Simulation summary

formation of NH2NH* and H* from N2H4* on the Ru(0001) slab with EtCp preadsorbed at a surface density of 1.3 nm⁻², surface cell area 1.59 nm² / harmonic transition-state theory on rev-vdW-DF2 (remark: this method missed its lab check on clean surfaces' barriers; any barrier to entering the layer is left out) / common logarithm of the reaction probability per surface collision from the gas phase at 300 °C, layer blocking not included: 0.0
*SiH4 → *SiH3 + *H on (CH3)3CN*-precovered Mo(110), 1.7 (CH3)3CN* nm⁻², surface cell area 1.75 nm² / harmonic transition-state theory on RPBE//rev-vdW-DF2 (remark: no saddle was found on the path) / common logarithm of the reaction probability per surface collision from the gas phase at 300 °C, layer blocking not included: 0.0